DFT results

Pb4HfZrTi2O12 (Imm2, no. 44) was studied in MACE-MPA-0 (machine-learned potential), where its formation enthalpy equals -2.55 eV atom⁻¹. Within r2SCAN, HfSnSi2O8 (Cm, no. 8) (remark: doubtful: it includes the strain energy of another functional's geometry) is found to have a formation enthalpy of -2.78 eV atom⁻¹. An isolated sheet of Mn2P2S3Te3 (Cm, no. 8) (1L) was studied in PBE (remark: doubtful: it includes the strain energy of another functional's geometry), where its formation enthalpy equals -0.24 eV atom⁻¹. TaNbO5 (P1) was studied in PBE+rVV10L (remark: doubtful: it includes the strain energy of another functional's geometry), where its formation enthalpy equals -2.76 eV atom⁻¹. Within PBE+D3(BJ), NaLiSeS (P3m1, no. 156) (remark: doubtful: it includes the strain energy of another functional's geometry) is found to have a formation enthalpy of -0.90 eV atom⁻¹. Co6NiPdSi8 (R3) was studied in PBEsol, where its formation enthalpy equals -0.65 eV atom⁻¹. Within LDA, Mg3ZnGe4O12 (C2, no. 5) (remark: doubtful: it includes the strain energy of another functional's geometry) is found to have a formation enthalpy of -2.29 eV atom⁻¹. Within PBE, MgFeB4 (P6/mmm, no. 191) is found to have a formation enthalpy of -0.11 eV atom⁻¹. Within LDA, Sc2Ge2S5 (P-3m1, no. 164) (remark: doubtful: it includes the strain energy of another functional's geometry) is found to have a formation enthalpy of -1.24 eV atom⁻¹. Ba3Sc2S6 (I4/mmm) was studied in PET-MAD-S 1.6 (machine-learned potential), where its formation enthalpy equals -2.39 eV atom⁻¹. Within SevenNet-l3i5 (machine-learned potential), GeSiN2O (Cm, no. 8) is found to have a formation enthalpy of -1.11 eV atom⁻¹. An isolated sheet of AlNbTe4 (P2/m, no. 10) (1L) was studied in PBE+D3(BJ), where its formation enthalpy equals -0.15 eV atom⁻¹. rock-salt MgO was studied in MACE-MPA-0 (machine-learned potential), where its formation enthalpy equals -2.83 eV atom⁻¹. When it is measured, the formation enthalpy is -601.7 kJ/mol (NaCl type, 298 K). Within MACE-MPA-0+D3(BJ) (machine-learned potential), Hf3S4Se2 (Cm, no. 8) is found to have a formation enthalpy of -1.60 eV atom⁻¹. Within PBEsol, VTaC2 (P-6, no. 174) is found to have a formation enthalpy of -0.02 eV atom⁻¹. Within PET-MAD-S 1.6 (machine-learned potential), YSc2InN4 (P2/m, no. 10) is found to have a formation enthalpy of -1.57 eV atom⁻¹. ordered Sn0.05Ge0.05Si0.9 (Cm, no. 8) was studied in SCAN (remark: doubtful: it includes the strain energy of another functional's geometry), where its formation enthalpy equals 0.05 eV atom⁻¹. ordered AlTe0.5Se0.5 (P-6m2, no. 187) was studied in r2SCAN+D4, where its formation enthalpy equals -0.60 eV atom⁻¹. FeCo (P-6m2) was studied in SevenNet-l3i5 (machine-learned potential), where its formation enthalpy equals -0.11 eV atom⁻¹. Within PET-MAD-S 1.6 (machine-learned potential), GaAl3PSbAs2 (Amm2, no. 38) is found to have a formation enthalpy of -0.49 eV atom⁻¹. Within PBEsol, Pb6S5Se (C2/m, no. 12) is found to have a formation enthalpy of -0.55 eV atom⁻¹. An isolated sheet of GeSb2STe3 (R3m, no. 160) (1L) was studied in rev-vdW-DF2, where its formation enthalpy equals -0.10 eV atom⁻¹. Within revPBE, HfO2 (P4_2/nmc, no. 137) is found to have a formation enthalpy of -3.23 eV atom⁻¹. In the lab, HfO2 (phase not stated) shows a formation enthalpy of -271.5 kcal/mol (298 K). InGaScAlO6 (R3, no. 146) was studied in MACE-MPA-0 (machine-learned potential), where its formation enthalpy equals -2.60 eV atom⁻¹.